Calculated properties

| Crystal | Symmetry | System | Theory | Lowest zone-centre optic mode frequency (negative when imaginary) [1/cm] |
|---|---|---|---|---|
| Li₂PbNb₂O₇ (lithium lead niobium oxide) | I4/mmm | - | SevenNet-l3i5 (machine-learned potential) | -160.8 |
| SnO₂ (tin dioxide) | P4₂/nmc | - | GGA-PBE | 81.55 |
| Al2NP | P-4m2 | on the lattice of Ga2NP | r²SCAN | 223.7 |
| PbZnTe₂ (lead zinc telluride) | R-3m | - | GGA-PBE | 38.81 |
| Al₃AsPSb | P3m1 | - | GGA-PBEsol | 51.54 |
| In₂AlP₃ (indium aluminum phosphide) | I-4m2 | - | GGA-PBEsol | 63.56 |
| AsIn₂Sb | P3m1 | - | PET-MAD-S 1.6 (machine-learned potential) | 36.39 |
| NbS₂ (niobium disulfide) | - | freestanding sheet | PET-MAD-S 1.6 (machine-learned potential) | 165.2 |